Task: estimate the PBE (five facets) result for TiC (B1) at C richness 0.
Answer: area fraction of the dominant facets 61.7 %, average work function 4.59 eV and mean surface stress τ 1.50 N/m